Calculations on MgSc2Se6Zr (C2, monoclinic) (no spin) with r2SCAN+rVV10 yield a D_calc of 4.72 g/cm^3 and an E_coh of 4.94 eV/atom.
With r²SCAN, we obtain for Ba2S5ZnZr (Pmc21, orthorhombic) a D_calc of 4.08 g/cm^3, an energy relative to competing phases of 90 meV atom⁻¹ and an E_coh of 4.75 eV/atom.
Calculations on TaNb4Fe4As4 (I4/m) with r²SCAN yield a D_calc of 9.22 g/cm^3, an energy relative to competing phases of 87 meV atom⁻¹, an E_coh of 5.33 eV/atom and a D(E_F) of 0.46 per eV per atom.
Calculations on AgInS4Zn2 (P-3m1, trigonal) with r2SCAN+rVV10 yield a D_calc of 4.90 g/cm^3, an energy relative to competing phases of 19 meV atom⁻¹ and an E_coh of 3.43 eV/atom.
With r²SCAN, we obtain for Pt2GaB2 (P63/mmc) a D_calc of 11.98 g/cm^3, an energy relative to competing phases of 296 meV atom⁻¹, an E_coh of 5.39 eV/atom and a D(E_F) of 0.32 per eV per atom.
With r²SCAN, we obtain for AgCuSe3 (C2/c, monoclinic) a D_calc of 5.99 g/cm^3, an energy relative to competing phases of 112 meV atom⁻¹, an E_coh of 2.89 eV/atom and a D(E_F) of 0.39 per eV per atom.
With r2SCAN+U, we obtain for Mg7MnV2O10 (C2/m) a D_calc of 4.20 g/cm^3 and an energy relative to competing phases of 23 meV atom⁻¹.
Calculations on Te4SO4 (P1) (no spin) with r2SCAN+rVV10 yield a D_calc of 5.58 g/cm^3, an E_coh of 3.39 eV/atom and a D(E_F) of 0.224 per eV per atom.
Calculations on BaFe2N4Ni2 (P-1, triclinic) with r²SCAN yield a D_calc of 6.04 g/cm^3, an energy relative to competing phases of 117 meV atom⁻¹, an E_coh of 4.66 eV/atom and a D(E_F) of 0.31 per eV per atom.
Calculations on CrSi3 (C2/m, monoclinic) with r²SCAN yield a D_calc of 3.91 g/cm^3, an energy relative to competing phases of 105 meV atom⁻¹, an E_coh of 4.47 eV/atom and a D(E_F) of 0.14 per eV per atom.
Calculations on Au2SbI (P-3) with r2SCAN+rVV10 yield a D_calc of 9.51 g/cm^3, an energy relative to competing phases of 75 meV atom⁻¹, an E_coh of 3.03 eV/atom and a D(E_F) of 0.24 per eV per atom.
With r2SCAN+rVV10, we obtain for Br2Mn2S (R3m, rhombohedral) a D_calc of 4.49 g/cm^3 and an E_coh of 3.75 eV/atom.
Calculations on ZrCO4 (P-1) with r2SCAN+rVV10 yield a D_calc of 3.68 g/cm^3, an energy relative to competing phases of 44 meV atom⁻¹ and an E_coh of 6.73 eV/atom.
With r²SCAN, we obtain for IrMnNiScY (Cm, monoclinic) a D_calc of 7.99 g/cm^3, an energy relative to competing phases of 47 meV atom⁻¹, an E_coh of 5.21 eV/atom and a D(E_F) of 0.58 per eV per atom.
With r2SCAN+U, we obtain for O5TaW (P21/c, monoclinic) a D_calc of 8.90 g/cm^3 and an energy relative to competing phases of 35 meV atom⁻¹.
With r2SCAN+rVV10, we obtain for CsFMoO3 (P-421m, tetragonal) a D_calc of 5.04 g/cm^3, an energy relative to competing phases of -14 meV atom⁻¹ and an E_coh of 5.17 eV/atom.
Calculations on Ag2Hg2GeO5 (I41/amd) with r2SCAN+rVV10 yield a D_calc of 9.00 g/cm^3, an energy relative to competing phases of 171 meV atom⁻¹, an E_coh of 3.25 eV/atom and a D(E_F) of 0.12 per eV per atom.
Calculations on SnSe7 (P1) with r2SCAN+rVV10 yield a D_calc of 4.89 g/cm^3, an energy relative to competing phases of 23 meV atom⁻¹, an E_coh of 2.94 eV/atom and a D(E_F) of 0.03 per eV per atom.
With r2SCAN+U, we obtain for CuFeO6Ru2 (C2/m, monoclinic) a D_calc of 6.30 g/cm^3, an energy relative to competing phases of 40 meV atom⁻¹ and a D(E_F) of 0.24 per eV per atom.
Calculations on Sc2S3 (Fddd) with r2SCAN+rVV10 yield a D_calc of 2.94 g/cm^3, an energy relative to competing phases of -112 meV atom⁻¹ and an E_coh of 5.75 eV/atom. When Sc2S3 (Fddd) is measured, the density is 2.91 g/cm³ and the cohesive energy is 5.71 eV per atom (heats of formation).
Calculations on BeB2O4 (P21/m) with r²SCAN yield a D_calc of 3.15 g/cm^3, an energy relative to competing phases of 33 meV atom⁻¹ and an E_coh of 6.61 eV/atom.
With r²SCAN, we obtain for Mn3SiTaW (P63mc, hexagonal) a D_calc of 11.80 g/cm^3, an energy relative to competing phases of 44 meV atom⁻¹, an E_coh of 5.29 eV/atom and a D(E_F) of 0.67 per eV per atom.
Calculations on MoSe (Pmm2, orthorhombic) with r2SCAN+rVV10 yield a D_calc of 7.39 g/cm^3, an energy relative to competing phases of 66 meV atom⁻¹, an E_coh of 4.85 eV/atom and a D(E_F) of 0.16 per eV per atom.
With r2SCAN+U, we obtain for NaNiO4Os (Pmc21, orthorhombic) a D_calc of 7.55 g/cm^3 and a D(E_F) of 0.207 per eV per atom.
Calculations on TiIn2Ge (P21/c) with r²SCAN yield a D_calc of 6.74 g/cm^3, an E_coh of 3.64 eV/atom and a D(E_F) of 0.45 per eV per atom.
With r2SCAN+rVV10, we obtain for Ir2Te6W (P-1, triclinic) a D_calc of 9.82 g/cm^3, an energy relative to competing phases of 66 meV atom⁻¹, an E_coh of 4.49 eV/atom and a D(E_F) of 0.41 per eV per atom.
Calculations on Li5O12 (P2/m, monoclinic) with r²SCAN yield a D_calc of 2.21 g/cm^3, an energy relative to competing phases of 78 meV atom⁻¹, an E_coh of 3.28 eV/atom and a D(E_F) of 0.23 per eV per atom.
Calculations on chromium aluminum carbide MAX phase (P63/mmc, hexagonal) with r²SCAN yield a D_calc of 5.27 g/cm^3, an energy relative to competing phases of -7 meV atom⁻¹, an E_coh of 4.68 eV/atom and a D(E_F) of 0.44 per eV per atom. Measurements on it find a density of 5.24 g/cm³ (theoretical density from lattice parameters).
With r²SCAN, we obtain for Ba5P3Zr2 (P21/c, monoclinic) a D_calc of 3.79 g/cm^3, an energy relative to competing phases of 63 meV atom⁻¹, an E_coh of 4.09 eV/atom and a D(E_F) of 0.32 per eV per atom.
With r2SCAN+U, we obtain for Ba2NiO5Pd (C2/m, monoclinic) a D_calc of 6.61 g/cm^3, an energy relative to competing phases of 67 meV atom⁻¹ and a D(E_F) of 0.13 per eV per atom.
Calculations on BaPt5Sr3 (Cmcm, orthorhombic) with r²SCAN yield a D_calc of 9.61 g/cm^3, an energy relative to competing phases of 55 meV atom⁻¹, an E_coh of 4.85 eV/atom and a D(E_F) of 0.18 per eV per atom.
Calculations on NiPtGeO5 (P21/c) with r2SCAN+U yield a D_calc of 8.43 g/cm^3 and an energy relative to competing phases of 68 meV atom⁻¹.